Computed values

| compound | space group | functional | result |
|---|---|---|---|
| Li1 Nb2 O5 | #12 | HSE06, of the electrons alone, at long wavelengths | optical anisotropy Δn 0.287; refractive index 2.260 |
| Al1 Co2 Fe1(110) | #225 | r²SCAN | electron work function 4.77 eV |
| Be3 Se4 Zn1 | #160 | r²SCAN | shear elastic modulus 47 GPa; Young's modulus E 116 GPa |
| ZrNb3In2C2 | P3m1 | isotropic Eliashberg theory in r2SCAN | Tc from the isotropic Eliashberg equations using r2SCAN with any SOC correction applied 0.0 K |
| Ni1 O4 Ta1(100) | #109 | r²SCAN | surface formation energy 0.85 J m⁻² |
| CuCdAlS3 | C2221 | r²SCAN | shear elastic modulus 27 GPa; Young's modulus E 74 GPa |
| C10N2SeF6 | P21 | r2SCAN+rVV10 | net spin moment 0.00 μB per atom |
| As2 Cs1 Rh2 | #139 | r²SCAN | principal EFG component Vzz at As -6.37 10²¹ V/m²; ηQ(As) 0.00; ν_NQR(⁷⁵As) 24.0 MHz; CQ(⁷⁵As) 47.9 MHz |
| Mg5 Sr1 Y4 | #123 | r²SCAN | shear elastic modulus 23 GPa; Young's modulus E 57 GPa |
| VFe14Al | Cmmm | phonons alone in PBEsol, with the spins held in order, at 300 K | electron MFP for e-ph scattering ℓe-ph(300 K) 5.7 nm; electron-phonon resistivity ρe-ph at T = 300 K 26.82 μΩ cm |
| Ge4 Pd3 | #166 | r2SCAN+rVV10, for the best-conducting or the mean polarisation | lowest plasmon energy for the most conductive or the average polarisation 16.75 eV |
| Al4 Co2 Mn1(001) | #123 | r²SCAN | electron work function 4.05 eV |
| Sr3Pt3Zn | Cmcm | r2SCAN+rVV10 | calculated Eg 0.00 eV |
| Al1 O4 V1 | #2 | r2SCAN+U | Γ_4ph/Γ_total of heat-carrying phonons at 300 K (r2SCAN+U, BTE) 7.7 % |
| Cd1 Mg2 Te5 Zn2 | #119 | HSE | enthalpy of formation -0.77 eV per atom |
| Ba7Au5 | C2/m | r²SCAN | B0 23 GPa |